Compound  Space group  Case  Method  Remark  Result
Cu  Fm-3m  Fe substituting for Cu, 1 in 27  PBE  doubtful  density of states N(E) averaged over approximately E_F ± 0.4 eV 0.410 states/eV per atom
rutile-type iridium oxide (001) surface  -  slab thickness = 4.7 Å  PBE  -  density of states N(E) averaged over approximately E_F ± 0.2 eV 1.058 states/eV per atom
monoclinic Sc2In4O9  Cm, monoclinic  -  r2SCAN  doubtful: it includes the strain energy of another functional's geometry  heat of formation -2.4 eV per atom
orthorhombic hafnium oxide (HfO2)  Pca21, orthorhombic  zirconium on the hafnium site (Zr_Hf), x_Zr = 12.5%  PBE  -  lattice parameter a 5.274 Å; b lattice parameter 5.055 Å; unit-cell edge length c 5.085 Å; doped-site bond distance d_avg, averaged over the 7 nearest neighbours 2.174 Å; atomic volume change ΔΩ/Ω_0 0.402 %